BAs in F-43m, (110) APB, after in-plane rigid-body translation from the ideal structure, repeat period 30 Å; DFT (r2SCAN) (remark: not checked against measurements); calculated band gap without the fault: 1.375 eV